Task: estimate the HSE06 result for a substitutional Ir impurity at the Ni site (IrNi) in B2 nickel monoaluminide (substitution level 1/16).
Answer: energy of substitution -0.80 eV

Q: What does PET-OMat-S (machine-learned potential) give for Zr$_5$HfB$_3$N$_2$ (space group No. 8)?
A: The volume is 14.7 A^3/atom.

Task: estimate the HSE06 result for a substitutional Zr impurity at the Ti site (ZrTi) in ZnPd$_2$Ti (space group No. 139) (substitution level 1/8) (remark: doubtful: it includes the strain energy of another functional's geometry).
Answer: energy of substitution -0.21 eV

Task: estimate the SOGGA11 result for a substitutional Sb impurity at the Cr site (SbCr) in Mn$_4$CrW (space group No. 216) (substitution level 1/4).
Answer: density of electronic states g(E) within roughly 0.4 eV on either side of the Fermi level 1.539 states/eV per atom

Q: What does PBEsol give for a neutral Os antisite on the Fe site (OsFe) in double perovskite OsFeCa$_2$O$_6$ (pure-element reservoirs, 40-atom supercell) (remark: doubtful: the cells may be in different spin or electronic states, so their differences needn't come from the stated change)?
A: The defect formation energy is 2.10 eV.

Task: estimate the PET-OMAD-S+D3(BJ) (machine-learned potential) result for Zr$_2$SSe$_3$ (space group No. 31).
Answer: bulk elastic modulus 42 GPa

Q: What does SevenNet-l3i5 (machine-learned potential) give for a substitutional I impurity at the Br site (IBr) in PdKRbBr$_4$ (space group No. 47) (substitution level 1/16)?
A: The energy of substitution is 0.36 eV.

Q: What does PBEsol give for a neutral Ir vacancy (VIr) (10-fold site) in Ir$_6$SrSiAs$_3$ (space group No. 187) (pure-element reservoirs, 33-atom supercell)?
A: The defect formation energy is 0.58 eV.

Q: What does HSE12 give for a neutral Nb vacancy in NbMo6 (space group R-3) (35-atom cell)?
A: The density of electronic states g(E) within roughly 0.4 eV on either side of the Fermi level is 0.424 states/eV per atom.

Task: estimate the HSE06 result for In substituting for Zn (site 4 of 5) in CdZn5Te6 (space group P3m1) (1 in 15) (remark: doubtful: the run may have ended in a false, metastable or unconverged electronic or spin state).
Answer: calculated largest spacing between adjacent energy levels near the Fermi level 1.467 eV and calculated E$_{gap}$ (HOMO-LUMO) 0.000 eV

Q: What does GAM give for Co$_2$BaP$_2$O$_8$ (space group No. 148)?
A: The max. atomic spin moment m$_s$ is 2.610 μB.

Task: estimate the CAM-B3LYP result for a neutral Se antisite on the Au site (SeAu) in TaAu$_3$Se$_4$ (space group No. 215) (calculated in a cell of 32 atoms) (remark: doubtful: the moment doesn't fit the electron count, so bands are partly filled on this k-mesh).
Answer: calculated largest spacing between adjacent energy levels near the Fermi level 0.701 eV, calculated E$_{gap}$ (HOMO-LUMO) 0.000 eV, net magnetic moment of the simulation cell (spin only) 0.500 μB and max. atomic spin moment m$_s$ 0.235 μB